{"compound": "quartz (silicon(IV) oxide)", "space_group": "P3221", "system": "lithium–hafnium complex (Li_i–Hf_Si), charge +1, atom: O with 1 Si at 1.63 Å, 1 Hf at 1.97 Å and 1 Li at 1.98 Å, 2.0 Å from the defect", "method": "r²SCAN", "ground-state Bader charge of O [e]": -1.47, "Δq_Bader(O) relative to the pristine bulk [e]": 0.15}
{"compound": "sapphire (aluminum(III) oxide)", "system": "germanium–gallium complex (Ge_Al–Ga_Al), q = +1", "method": "r²SCAN", "O Bader charge averaged over 3 atoms located 1.5 Å from the center of the defect [e]": -1.51, "O Bader charge averaged over 3 atoms located 2.7 Å from the center of the defect [e]": -1.56, "O Bader charge averaged over 3 atoms located 2.8 Å from the center of the defect [e]": -1.54, "Al Bader charge averaged over 5 atoms located 2.9 Å from the center of the defect [e]": 2.52}
{"compound": "ordered Hf0.5Zr0.5O2", "space_group": "Pc", "system": "tantalum–carbon complex (Ta_Hf–C_O), polar orthorhombic phase, Hf and Zr in alternate (001) planes, charge +3, on the O site with 2 Hf at 2.04 to 2.13 Å and 1 Zr at 2.17 Å, atom: O with 1 C at 1.51 Å, 1 Ta at 2.05 Å, 1 Zr at 2.35 Å and 1 Hf at 2.65 Å, 1.5 Å from the defect", "method": "r²SCAN", "ground-state Bader charge of O [e]": -1.16, "Δq_Bader(O) relative to the pristine bulk [e]": 0.16}
{"compound": "monoclinic ZrO2", "space_group": "P21/c", "system": "Ca on Zr's site next to Hf on Zr's site, charge -2", "method": "r²SCAN", "Bader effective charge of an individual O atom at a distance of 1.0 Å from the defect center [e]": -1.35, "Bader effective charge of an individual O atom at a distance of 2.2 Å from the defect center [e]": -1.30, "Bader effective charge of an individual O atom at a distance of 2.4 Å from the defect center [e]": -1.29, "Bader effective charge of an individual O atom at a distance of 2.5 Å from the defect center [e]": -1.31, "Bader effective charge of an individual O atom at a distance of 2.8 Å from the defect center [e]": -1.36, "Bader effective charge of an individual O atom at a distance of 2.9 Å from the defect center [e]": -1.34}